Calculations on Au2InSb in No. 11 with DFT-PBE (remark: doubtful) yield a mean density of states in a window of roughly ±0.2 eV centred on E_F of 0.397 states/eV per atom.

With DFT (LDA), we obtain for a film, in (110) orientation, of LiAg2Ge (about 9 Å thick, with indium in place of the outermost silver) a work function φ of 3.92 eV.